- NiScMg (001) surface (space group Cmcm), 9.4 Å thin film: r²SCAN+rVV10 work function 3.58 eV